a-GaZnO (Ga:Zn = 2:1), O atom (bonded to 2 Ga and 2 Zn; 2.94 Å from the defect) at interstitial H (charge -1; as H on metal; nearest metals Zn at 1.7 Å, Ga at 1.7 Å, Ga at 2.8 Å, Ga at 3.0 Å and Ga at 3.4 Å)
functional: LAK on r²SCAN geometries
remark: such values missed their lab check; a learned potential made the glass; usually not the lowest form at this charge
¹⁷O quadrupole coupling constant (C_Q): 2.42 MHz

atomic H adsorbed on Al-terminated RuAl(100) precovered with 3.1 (Cp) per nm², simulation cell of 1.61 nm² in the surface plane
functional: rev-vdW-DF2
nearest surface Al distance from adsorbate H: 1.64 angstrom

Al₂Au (space group Fm3̄m, #225), vacancy-mediated silver diffusion, substitutional on the Al site, paired with V_Al
functional: optB86b-vdW on r²SCAN geometries
remark: not checked against measurements; activation energies built on it missed their lab check
migration barrier in all three dimensions: 0.91 eV
highest transition-state energy among the impurity hops, referenced to the ground-state impurity–vacancy complex: 0.75 eV

(101̄0)-oriented AlN with one Al–NH₂ bond per surface Al and one N–H bond per surface N, etch step *Al + *NH2 + HF(g) + NH3(g) → *Al-F + NH3(g) + NH3(g) (HF turning NH2 into NH3, with NH3 as the proton's relay), periodic slab with a lateral area of 0.93 nm²
functional: r²SCAN+rVV10
remark: not checked against measurements; a barrierless path may exist; a higher saddle may lie on the way; the saddle covers only a later part of the step; the saddle covers only part of the step
reverse activation energy relative to the adsorbed products: 0.42 eV

bilayer of a-Al₂O₃ on top of a-InGaZnO₄, added F atom (bonded to 2 Al at 1.85 to 2.01 Å with an angle of 152°; 4.9 Å into the amorphous Al2O3 from the interface) at an O vacancy with added 2 F (charge 0; 2.4 Å into the amorphous Al2O3 from the interface) in a stack
functional: HSE06 ΔSCF
remark: atoms' shifts narrowly missed their lab check; one small model of the interface
core-level F 1s binding energy (on a scale that puts the mean O 1s line of the amorphous Al2O3 at 531 eV, calibrated to one measured line of each element): 685.21 eV

OH-terminated α-cristobalite SiO₂(101) with 4.9 OH nm⁻² as single silanols, reaction Si-O-H* + InMe3 → Si-O-InMe2* + CH4 (next cycle's ligand exchange; following O-H* + SiCl4 → O-SiCl3* + HCl and then O-SiCl3* + H2O → O-SiCl2(OH)* + HCl and then O-SiCl2(OH)* + H2O → O-SiCl(OH)2* + HCl and then O-SiCl(OH)2* + H2O → O-Si(OH)3* + HCl; the grafted Si is bonded to one O of the surface), periodic cell with a 1.63 nm² cross section
functional: RPBE//r²SCAN+rVV10
remark: r2SCAN+rVV10 missed its lab check on barriers
reaction barrier with respect to the adsorbed initial state: 0.59 eV
ETS relative to the separated reactants: 0.66 eV
reverse activation energy relative to the adsorbed products: 1.43 eV
maximum rise in energy from any state to a later one on the full reaction and desorption profile: 0.66 eV

monoclinic ZrO2 (space group P21/c), Rh on Zr's site, charge -2, spin 1/2, about C1 symmetry, nucleus: O with 3 Zr at 2.04 to 2.20 Å, 4.63 Å from the atom with the most spin
functional: HSE06
remark: this charge is never the stable one
¹⁷O isotropic hyperfine coupling constant: -1.48 MHz
uniaxial hyperfine constant b of the oxygen-17 nucleus (A∥ = a + 2b): -0.67 MHz
site spin magnetisation (Voronoi-cell integration): 0.004 electrons
p-orbital spin population in the atom's PAW sphere: 0.003 electrons

polar orthorhombic (Pca21) ZrO2 with Al on 6.25% of the cation sites and Cl on 3.12% of the anion sites, stress-free, one quasi-random Zr30Al2O62Cl2 cell, single domain, axis 1 the long one and 3 along the polarization as counted from fluorite
functional: r²SCAN+rVV10
remark: not checked against measurements
e33: -1.99 C/m²
e31: -2.59 C/m²
e32: -2.38 C/m²
e15: -0.42 C/m²
e24: 0.56 C/m²

bare monoclinic HfO2(001), Cl atom (in Cl4Ta; bonded to Ta; one of 2 alike) of reacted TaCl5 (split into Cl4Ta (on Hf and O) and Cl (on Hf)), coverage 0.95 per nm²
functional: r²SCAN ΔSCF on r²SCAN+rVV10 geometries
remark: not checked against measurements; the surface is metastable, as it has a lower form; other products may be lower
Cl 2p3/2 core-level shift vs. the mean of the 5 Cl atoms bonded to Ta in gas-phase TaCl₅: -2.01 eV
initial-state contribution to the Cl 2p3/2 core-level shift relative to Cl bonded to Ta in gaseous TaCl₅, a mean over 5 such atoms: -0.97 eV
final-state (screening) contribution to the Cl 2p3/2 binding-energy shift relative to Cl bonded to Ta in gaseous TaCl₅, averaged over 5 such atoms: -1.04 eV

the reactant complex of the gas-phase ligand exchange Ti(C2H5)2F2 + Zn(C2H5)2 → Ti(C2H5)3F + Zn(C2H5)F, singlet
functional: ωB97M-V//ωB97X-D3(BJ)
remark: not checked against measurements
enthalpy at 298 K with respect to the infinitely separated reactants: -21.6 kJ/mol

ZrHfO₄ (space group Pc, #7), N_O–Y_Hf center, polar orthorhombic phase, Hf and Zr in alternate (001) planes, charge +3, spin 1/2, on the O site with 2 Hf and 1 Zr at a mean 2.11 Å, about C1 symmetry, nucleus: Zr with 6 O at 1.99 to 2.24 Å and 1 N at 2.26 Å, 2.26 Å from the atom with the most spin
functional: HSE06
e²qQ/h (⁹¹Zr): 55.6 MHz
asymmetry parameter of the electric-field-gradient (EFG) tensor: 0.34
site spin magnetisation (Voronoi-cell integration): 0.019 electrons
atomic s spin population ρs (PAW sphere): 0.001 electrons
p-orbital spin population in the atom's PAW sphere: 0.002 electrons
d-orbital spin population in the atom's PAW sphere: 0.009 electrons

hexagonal La₂O₃ (space group P3̄m1, #164), V_La–Hᵢ center, charge -2, C1 but nearly Cs symmetry, atom: the defect's H, with 1 O as neighbours
functional: r²SCAN
maximum eigenvalue of the atom's 3×3 on-site Hessian block (all other atoms frozen): 48.5 eV/Å²
on-site IFC (intermediate axis, other atoms fixed): 1.36 eV/Å²
minimum principal value of the onsite force-constant tensor Φii (all other atoms clamped): 0.96 eV/Å²
ΔZPE (H − D, harmonic approximation): 83 meV

wurtzite GaN (space group P63mc), As on N's site next to Fe on Ga's site, charge +2, spin 5/2, about Cs symmetry, nucleus: Ga with 4 N at 1.91 to 1.98 Å, 2.78 Å from the atom with the most spin
functional: r²SCAN on HSE06 geometries
remark: a state with opposed spins is lower; not HSE06's ground state; not a gapped ground state in this method; the isotropic part lacks core polarization; in a test radical the isotropic part was over 25% off the all-electron value
⁶⁹Ga isotropic hyperfine coupling: 3.53 MHz
⁶⁹Ga anisotropic hyperfine parameter b (A∥ = a + 2b): 0.64 MHz

4-atom In nanocluster on a bare rutile TiO₂(110) support, most stable cluster geometry obtained, surface reaction not included
functional: PBEsol
remark: the same calculation in r2SCAN+rVV10 missed its lab check; a larger cell may hold a lower, longer shape; depends on the slab's thickness
energy per atom to break the cluster up completely into isolated adatoms on the surface: -0.37 eV
E_bind per atom, free-atom reference (positive = stable): 2.32 eV
binding energy relative to separate adsorbed clusters of 2 and 2 atoms (positive if bound): -0.69 eV

bare Rh(111), band of the C-H stretch of CH3 bonded to N (the lower in wavenumber of 2 such; 2 modes per cell) at the reacting site before the step NMe2* + H* → HNMe2 (earlier: HNMe2 dissociates at a bond to H), 1.0 nm² cell
functional: PBEsol
mean bond length ⟨r⟩ of the stretching bonds: 1.124 angstrom

Si–N bond cleavage in Si(NH₂)F₂-N(SiH₃)₂ (a silicon nitride cluster model) by HF₂⁻ with NH₄⁺ in aqueous solution, 3 more waters included explicitly, 1 mol dm⁻³ etchant with its components already associated, proceeds associatively
functional: ωB97M-V/SMD//B3LYP-D4
remark: this method missed its lab check; probably overstates the barrier, as another protonated group would leave first; ωB97M-V's Si-N barriers are far below those from measured etch rates
activation free energy at 25 °C (largest rise from the reactants or any earlier minimum): 41.8 kJ/mol
base-10 logarithm of the per-bond Eyring rate in s⁻¹ at 25 °C and a pre-associated etchant concentration of 1 mol L⁻¹: 5.5

initially clean Cu(100) with 3.9 Cl atoms added per nm², recoil ejection of Cu from the surface, one trajectory following a 5.417 eV push of Cu directly away from the surface along its normal, 8 Cu-Cu and 1 Cu-Cl bonds holding it, 1.69 Å beneath the uppermost atom, 1.01 nm² cell at 0 K
functional: r²SCAN molecular dynamics
ΔE_pot(t = 137.19 fs): 4.48 eV
ΔE_pot(t = 181.85 fs): 4.60 eV

Langmuir–Hinshelwood step cyclo[C(CH(CH₂)(CH₃))CHCHC(CH₃)CHCH](a) + O(a) → cyclo[C(C(CH₂)(CH₃))CHCHC(CH₃)CHCH](a) + OH(a) over Ru(101̄5)
functional: harmonic transition-state theory on r²SCAN+rVV10//rev-vdW-DF2
remark: the same calculation in rev-vdW-DF2 missed its lab check on barriers; a lower path, on which other bonds change too, may exist
log10 of the forward rate constant in site⁻¹ s⁻¹ at 200 °C and unit coverages: -3.4
log10 of the forward rate constant in site⁻¹ s⁻¹ at 300 °C and unit coverages: -0.6
log10 of the forward rate constant in site⁻¹ s⁻¹ at 400 °C and unit coverages: 1.4
log10 of the reverse rate constant in s⁻¹ at 300 °C, per site at unit coverages: -3.7

MoPt2-type Pt₂W
functional: PBEsol + Boltzmann transport
remark: the same calculation in r2SCAN missed its lab check
ρph along the a axis at 295 K: 7.66 μΩ cm
phonon-limited electrical resistivity along b at 295 K: 17.3 μΩ cm
ρc(295 K), phonon-limited: 30.6 μΩ cm
directionally averaged electron-phonon resistivity at 295 K: 13.6 μΩ cm

gas-phase adduct of Pt(CH₃)₂(CO) with HI preceding oxidative addition to form PtH(CH₃)₂I(CO), singlet state
functional: ωB97M-V//ωB97X-D3(BJ)
remark: not checked against measurements
enthalpy at 298 K with respect to the infinitely separated reactants: -57.8 kJ/mol

3C-SiC, Cᵢ defect, 3C polytype, charge 0, D2d symmetry, local vibrational mode: the highest of 2, mainly a stretch of C-C
functional: PBEsol at r²SCAN's lattice
remark: the ground state's spin is unsure
mode frequency (harmonic): 1412 cm⁻¹

h-BN, C_N defect, net spin moment: 0 μB for charge +1, 1 μB for charge 0
functional: HSE06
remark: such values missed their lab check
E_rel (q = +1, from the q = 0 geometry): 0.22 eV
Huang–Rhys factor S for relaxation in charge state +1 from the geometry of charge state 0: 2.3
effective harmonic phonon energy of the q = +1 potential energy curve in the +1/0 configuration coordinate diagram: 60 meV
E_rel (q = 0, from the q = +1 geometry): 0.24 eV
Huang–Rhys factor S for relaxation in charge state 0 from the geometry of charge state +1: 2.5
effective harmonic phonon energy of the q = 0 potential energy curve in the +1/0 configuration coordinate diagram: 65 meV

amorphous HfO2 on amorphous In3GaZn2O8, O atom (bonded to 1 Ga at 1.87 Å and 2 In at 2.07 to 2.22 Å; 3.4 Å from the defect's centre; 3.1 Å into the amorphous In3GaZn2O8 from the interface) at an O vacancy with added 2 H (charge +2; 1.3 Å into the amorphous In3GaZn2O8 from the interface) in a stack
functional: r²SCAN ΔSCF on HSE06 geometries
remark: atoms' shifts narrowly missed their lab check; one small model of the interface
O 1s BE shift vs. the same atom without the defect: 0.38 eV

Hf(N(CH3)2)4 adsorbed on Si-terminated HfSi(210) (axes b < c < a)
functional: r²SCAN+rVV10//rev-vdW-DF2
remark: the same calculation in rev-vdW-DF2 missed its lab check
adsorption energy, with more negative values meaning stronger binding: -3.09 eV
formation energy relative to Hf(s), CH₄(g), NH₃(g) and H₂(g): 3.53 eV